When a (11-20)-oriented θ-TaN surface (5.8 Å film) is calculated with DFT (PBEsol), the specific surface energy is 3.40 J/m².